| crystal | system | method | remark | forward activation barrier starting from the adsorbed reactant [eV] | transition-state energy vs. reactants at infinite separation [eV] | backward barrier from the adsorbed product state [eV] |
|---|---|---|---|---|---|---|
| α-cristobalite SiO2(101) surface with 2.4 trimethylsiloxy groups/nm² and 2.4 OH/nm² | etch step (*O)Si(CH3)3 + HF(g) + H2O(g) → (*O)SiF(CH3)2 + CH4(g) + H2O(g) (HF replacing CH3, with H2O as the proton's relay), surface unit cell of 1.63 nm² | RPBE//r2SCAN+rVV10 | r2SCAN+rVV10 missed its lab check on barriers; a higher saddle may lie on the way | 2.58 | 2.09 | 3.84 |